First-principles data

According to PBEsol ΔSCF on r²SCAN+rVV10 geometries, a surface O atom (bonded to 2 Hf, and to Si of the adsorbate; 2.8 Å below the adsorbate-free surface's top heavy atom) beside intact adsorbed SiF4 on a-HfO2 with F coverage of 6.7 nm⁻² (surface concentration Γ = 0.84 nm⁻²) (remark: its lab check passed, but had no case like this; one small patch, and a learned potential made the glass; the surface is metastable, as it has a lower form; a bond of the surface opens) has a core-level O 1s binding energy (from the vacuum level of the adsorbate-free surface, calibrated to one measured line) of 536.65 eV and a core-level O 1s binding-energy shift (relative to the substrate's own line) of 0.87 eV.
According to PBEsol ΔSCF on r²SCAN+rVV10 geometries, a surface O atom (bonded to Si, and to Al of the adsorbate; 0.4 Å below the adsorbate-free surface's top heavy atom) beside the adsorbed product of the step O-AlEt2* → O-AlHEt* + CH2=CH2 (earlier: AlEt3 monomer binds at O-H and loses Et as C2H6) on SiO2(101) (α-cristobalite, single SiOH: 4.9 nm⁻²) (surface concentration Γ = 0.61 nm⁻²) (remark: its lab check passed, but had no case like this; the product may have lower forms) has a core-level O 1s binding energy (from the vacuum level of the adsorbate-free surface, calibrated to one measured line) of 536.67 eV and a core-level O 1s binding-energy shift (relative to the substrate's own line) of -1.27 eV.
According to r²SCAN ΔSCF, an O atom (bonded to 1 Si at 1.64 Å and 2 Hf at 2.08 to 2.20 Å; bonded to the added Si; 4.3 Å into the amorphous HfO2 from the electrode's outer plane) at Si on Hf's site (3.0 Å into the amorphous HfO2 from the electrode's outer plane) in a stack of amorphous HfO2 sandwiched between TaN(001) electrodes with 4.8 additional O atoms/nm² (remark: atoms' shifts narrowly missed their lab check; one small model of the interface; the stack has a lower, rebuilt form; includes a wider rearrangement of the stack; the oxide's binding energies are probably too high) has a core-level O 1s binding energy (from the Fermi level, calibrated to one measured line) of 531.82 eV.
According to PBEsol ΔSCF on r²SCAN+rVV10 geometries, an O atom (bonded to C, and to In of the surface) of intact adsorbed HCOOH on pristine InP(110) (surface concentration Γ = 0.68 nm⁻²) (remark: its lab check passed, but had no case like this; less sure, as electrons probably drifted into a level that the hole pulls down) has a core-level O 1s binding energy (from the vacuum level of the adsorbate-free surface, calibrated to one measured line) of 537.64 eV.
According to HSE06 ΔSCF on r²SCAN+rVV10 geometries, an O atom (in C2H3O2; bonded to C; accepting an H bond from O) of reacted acetic acid (split into C2H3O2 (on Ta) and H (on O)) on amorphous Ta2O5 with 4.7 OH groups/nm² (surface concentration Γ = 0.79 nm⁻²) (remark: its lab check passed, but had no case like this; one small patch, and a learned potential made the glass; the surface is metastable, as it has a lower form; other products may be lower) has a core-level O 1s binding energy (from the vacuum level of the adsorbate-free surface, calibrated to one measured line) of 536.27 eV and a core-level O 1s binding-energy shift (relative to the substrate's own line) of 0.96 eV.
According to PBEsol ΔSCF on r²SCAN+rVV10 geometries, a surface O atom (bonded to 2 H; accepting an H bond from O, donating 2 H bonds to O; 1.5 Å above the adsorbate-free surface's top heavy atom) beside reacted acetic acid (split into C2H3O2 (on Al) and H (on O)) on AlN(0001) with 0.75 ML OH and 0.25 ML H2O together capping every top Al atom (surface concentration Γ = 1.00 nm⁻²) (remark: its lab check passed, but had no case like this; the slab has an unscreened polarization field; the surface is metastable, as it has a lower form; the slab's own field lowers the top's lines by roughly 0.55 eV against the substrate's; other products may be lower) has a core-level O 1s binding energy (from the vacuum level of the adsorbate-free surface, calibrated to one measured line) of 537.42 eV.
According to PBEsol ΔSCF on r²SCAN+rVV10 geometries, a surface O atom (bonded to Zn, and to Sn of the adsorbate; 0.6 Å above the adsorbate-free surface's top heavy atom) beside the adsorbed product of the step O-H* + SnI4 → O-SnI3* + HI on hydroxylated (0001) surface of wurtzite ZnO with 5.6 bridging OH groups per nm² (surface concentration Γ = 0.92 nm⁻²) (remark: its lab check passed, but had no case like this; the slab has an unscreened polarization field; the slab's own field lowers the top's lines by roughly 0.2 eV against the substrate's; the product may have lower forms) has a core-level O 1s binding energy (from the vacuum level of the adsorbate-free surface, calibrated to one measured line) of 532.88 eV and a core-level O 1s binding-energy shift (relative to the substrate's own line) of -0.64 eV.
According to PBEsol ΔSCF on r²SCAN+rVV10 geometries, an O atom (bonded to C and Hf, and to Al of the surface) of intact adsorbed Hf(MeCp)2Me(OMe) on amorphous Al2O3 with 7.2 OH groups/nm² (surface concentration Γ = 0.45 nm⁻²) (remark: its lab check passed, but had no case like this; one small patch, and a learned potential made the glass; the surface is metastable, as it has a lower form; a bond of the surface opens) has a core-level O 1s binding energy (from the vacuum level of the adsorbate-free surface, calibrated to one measured line) of 536.82 eV and a core-level O 1s binding-energy shift (relative to the substrate's own line) of 0.78 eV.
According to PBEsol ΔSCF on r²SCAN geometries, an O atom (bonded to 1 Si at 1.67 Å and 2 Hf at 2.13 to 2.24 Å; bonded to the added Si; 4.4 Å into the monoclinic HfO2(001) from the electrode's outer plane) at Si on Hf's site (2.9 Å into the monoclinic HfO2(001) from the electrode's outer plane) in a stack of monoclinic HfO2(001) between Ti3AlC(001) electrodes (remark: atoms' shifts narrowly missed their lab check; one small model of the interface; the stack's own moments are left out; the oxide's binding energies are probably too high) has a core-level O 1s binding energy (from the Fermi level, calibrated to one measured line) of 532.58 eV.
At the PBEsol ΔSCF on r²SCAN+rVV10 geometries level, an O atom (in C3H6O; bonded to C, and to Ti of the surface; accepting an H bond from O) of reacted acetone (turned into C3H7O2 (with OH from the slab, on Ti)) on OH-terminated anatase TiO2(001) (4.7 terminal OH nm⁻²) (surface concentration Γ = 0.78 nm⁻²) (remark: the real surface's full reconstruction is left out; other products may be lower) shows a core-level O 1s binding energy (from the vacuum level of the adsorbate-free surface, calibrated to one measured line) of 536.86 eV and a core-level O 1s binding-energy shift (relative to the substrate's own line) of 1.17 eV.
According to PBEsol ΔSCF on r²SCAN geometries, an O atom (bonded to 3 Hf at 1.99 to 2.16 Å; 2.7 Å from the defect's centre; 4.4 Å into the monoclinic HfO2(010) from the electrode's outer plane) at H on O's site (1.7 Å into the monoclinic HfO2(010) from the electrode's outer plane) in a stack of Pt(111)/m-HfO2(010)/Pt(111) MIM stack (remark: atoms' shifts narrowly missed their lab check; one small model of the interface; the oxide's binding energies are probably too high) has a core-level O 1s binding energy (from the Fermi level, calibrated to one measured line) of 530.38 eV.
According to PBEsol ΔSCF on r²SCAN+rVV10 geometries, a surface O atom (bonded to H and Ge, and to In of the adsorbate; 0.1 Å below the adsorbate-free surface's top heavy atom) beside the adsorbed product of the step O-H* + InMe3 → O-InMe2* + CH4 on germanium (100) surface (2×1) whose dimers each carry one hydrogen atom and one OH group, with all the groups on the same side of the row (surface concentration Γ = 0.78 nm⁻²) (remark: its lab check passed, but had no case like this; the product may have lower forms) has a core-level O 1s binding energy (from the vacuum level of the adsorbate-free surface, calibrated to one measured line) of 536.78 eV.